Computed values

CaCo2N2 in I4/mcm / DFT-r2SCAN / reflectance trough wavelength: 650 nm / R_min at the reflectivity dip: 42 %
ZrFeRh4Zn2 in P4/mmm / DFT-r2SCAN / reflectance trough wavelength: 540 nm / R_min at the reflectivity dip: 52 %
Au8Zn in I4/mmm / DFT-r2SCAN / reflectance trough wavelength: 460 nm / R_min at the reflectivity dip: 38 %
Mn2TiGa in P4/mmm / DFT-r2SCAN / reflectance trough wavelength: 400 nm / R_min at the reflectivity dip: 43 %
Mg2ZrNbN4 in P2/m / DFT-r2SCAN / reflectance trough wavelength: 720 nm / R_min at the reflectivity dip: 8 %
YMg5Ni2 in Immm / DFT-r2SCAN / reflectance trough wavelength: 620 nm / R_min at the reflectivity dip: 64 %
BaSr2CaZn in P4/mmm / DFT-r2SCAN / reflectance trough wavelength: 530 nm / R_min at the reflectivity dip: 51 %
BaSr2Al6 in P6/mmm / DFT-r2SCAN / reflectance trough wavelength: 590 nm / R_min at the reflectivity dip: 28 %
Sc3Ir2Pt in P4/mmm / DFT-r2SCAN / reflectance trough wavelength: 400 nm / R_min at the reflectivity dip: 29 %
Co2Al5 in P63/mmc / DFT-r2SCAN / reflectance trough wavelength: 420 nm / R_min at the reflectivity dip: 45 %
Y6Mg5In in Cmmm / DFT-r2SCAN / reflectance trough wavelength: 490 nm / R_min at the reflectivity dip: 51 %
RbTl4F12 in Im-3m / DFT-r2SCAN / reflectance trough wavelength: 560 nm / R_min at the reflectivity dip: 0.0 %
La4GeBi2Se in P2/m / r2SCAN+rVV10 / reflectance trough wavelength: 610 nm / R_min at the reflectivity dip: 31 %
V5Ir in Cmmm / DFT-r2SCAN / reflectance trough wavelength: 490 nm / R_min at the reflectivity dip: 54 %
TiTaRh2 in P4/mmm / DFT-r2SCAN / reflectance trough wavelength: 460 nm / R_min at the reflectivity dip: 51 %
Ag2PdGeSe4 in I-4 / r2SCAN+rVV10 / reflectance trough wavelength: 490 nm / R_min at the reflectivity dip: 20 %
EuFe4Al8 in I4/mmm / DFT-r2SCAN / reflectance trough wavelength: 510 nm / R_min at the reflectivity dip: 45 %
La2CuN2F2 in I4/mmm / DFT-r2SCAN / reflectance trough wavelength: 550 nm / R_min at the reflectivity dip: 12 %
Mg8PdAu2 in Immm / DFT-r2SCAN / reflectance trough wavelength: 590 nm / R_min at the reflectivity dip: 58 %
La2Zn3Ga5 in Ibam / DFT-r2SCAN / reflectance trough wavelength: 700 nm / R_min at the reflectivity dip: 56 %
LaSbS in P4/nmm / r2SCAN+rVV10 / reflectance trough wavelength: 440 nm / R_min at the reflectivity dip: 28 %
Cu3ZnGa in Cmcm / DFT-r2SCAN / reflectance trough wavelength: 430 nm / R_min at the reflectivity dip: 52 %
Sr3IrIn in Pmmn / DFT-r2SCAN / reflectance trough wavelength: 550 nm / R_min at the reflectivity dip: 44 %
Sr3Mg2In4 in C2/m / DFT-r2SCAN / reflectance trough wavelength: 420 nm / R_min at the reflectivity dip: 50 %
ScAu2In in Fm-3m / DFT-r2SCAN / reflectance trough wavelength: 420 nm / R_min at the reflectivity dip: 43 %
Zr2Ag3 in P4/nmm / DFT-r2SCAN / reflectance trough wavelength: 560 nm / R_min at the reflectivity dip: 52 %
RuCuZn6 in Cmmm / DFT-r2SCAN / reflectance trough wavelength: 520 nm / R_min at the reflectivity dip: 47 %
Mg15Hf in P-6m2 / DFT-r2SCAN / reflectance trough wavelength: 530 nm / R_min at the reflectivity dip: 78 %
NpIr2B2C in I4/mmm / DFT-r2SCAN / reflectance trough wavelength: 530 nm / R_min at the reflectivity dip: 47 %
BaIr4In6 in I-42m / DFT-r2SCAN / reflectance trough wavelength: 470 nm / R_min at the reflectivity dip: 38 %
Hf4PdAg in P4/mmm / DFT-r2SCAN / reflectance trough wavelength: 610 nm / R_min at the reflectivity dip: 51 %
La4B4Cl5 in C2/m / DFT-r2SCAN / reflectance trough wavelength: 420 nm / R_min at the reflectivity dip: 17 %